Simulation summary

Task: estimate the r2SCAN on r2SCAN+rVV10 geometries result for a Xe atom (in FXe; bonded to F, and to O of the surface) of reacted XeF2 (split into FHOXe (with OH from the slab, with no bond to the surface) and F (on Si)) on hydroxylated α-cristobalite SiO2(101) (single silanols, 4.9 OH/nm²) (coverage 0.61 per nm²) (remark: other products may be lower).
Answer: Bader charge of Xe (ground state) 1.09 e